GGA-PBEsol gives the diamond C(111):F surface (ε = +1%) an energy change upon grafting of 1.24 eV per site.